Mg2MnGa3 (Cmcm)
functional: r²SCAN
number of electrons in occupied 3d states per Mn atom: 5.8
DOS-weighted average of E − EF over occupied Mn 3d states: -2.54 eV
number of electrons in occupied 4s states per Ga atom: 1.2
DOS-weighted average of E − EF over occupied Ga 4s states: -6.65 eV
number of electrons in occupied 4p states per Ga atom: 2.8
DOS-weighted average of E − EF over occupied Ga 4p states: -3.61 eV

MgPd5Zn4 (P4/mmm)
functional: r²SCAN
nearest-neighbour bond length d(Pd–Zn): 2.62 Å
nearest-neighbour bond length d(Mg–Pd): 2.76 Å

monoclinic VBr2·2H2O (C2/m, No. 12)
functional: r2SCAN+U+rVV10
V/N: 14 Å³ per atom

monoclinic Na2Tl2Se3 (C2/m, No. 12)
functional: r2SCAN+rVV10 shifted to the HSE06 gap
optical absorption edge at 10 μm⁻¹ (direct transitions only): 1.27 eV
theoretical maximum power conversion efficiency of a 0.5 μm thick solar cell from direct absorption: 21.3 %